Computed values

Compound  Case  Theory  Remark  Stable defect charge state q from VBM to CBM of Ge [e]
V_O near the GeO₂/Ge(110) interface  a-GeO₂ side, 3.3 Å from interface 1, site with 2 Ge nearest neighbors  DFT (r2SCAN)  one site in one model; shallow levels aren't counted  0.00